According to PBE+D3(BJ), trigonal NbSnS3Se in P3m1, trigonal has a cell length a of 3.531 Å and a cell length c of 11.84 Å.
According to GGA-PBEsol, ZrWTe8 in P422 has a cell length a of 6.479 Å, a cell length c of 6.890 Å, a mass density of 7.439 g/cm3, a mean nearest-neighbour (NN) spacing of 2.844 Å and an average distance from W to its 8 nearest neighbors of 2.833 Å.
At the GGA-PBEsol level, cubic W in Im-3m, cubic shows a cell length a of 3.156 Å, a mass density of 19.42 g/cm3, a mean nearest-neighbour (NN) spacing of 2.733 Å and an average distance from W to its 8 nearest neighbors of 2.733 Å. In the lab, W (Im-3m) shows a = 3.165 Å (bcc, 298 K, average of several determinations, X-ray diffraction) and a density of 19.3 g/cm³ (bulk).
At the GGA-PBEsol level, an Au-on-Cd substitution (Au_Cd) in defect chalcopyrite CdGa2Se4 (1 in 5) shows a cell length a of 5.747 Å, a cell length c of 10.69 Å, an average of the 4 shortest interatomic distances from the doping site of 2.561 Å and a change in average atomic volume of -0.471 %.
According to GGA-PBE, rhombohedral RhCo3Si4 in R3, rhombohedral has a cell length a of 6.370 Å and a cell length c of 7.863 Å.
At the GGA-PBE level, monoclinic Ga3AlO6 in Cm, monoclinic shows a cell length a of 12.38 Å, a lattice parameter b of 3.056 Å and a cell length c of 5.825 Å.
At the GGA-PBEsol level, a S-on-I substitution (S_I) in tetragonal NaScN2I2 in P4/mbm, tetragonal (25% S) shows a cell length a of 7.781 Å, a cell length c of 5.290 Å, an average of the 4 shortest interatomic distances from the doping site of 2.616 Å and a change in average atomic volume of -5.946 %.
According to PBE+D3(BJ), trigonal Ga4TeSe3 in P3m1, trigonal has a cell length a of 3.861 Å and a cell length c of 16.06 Å.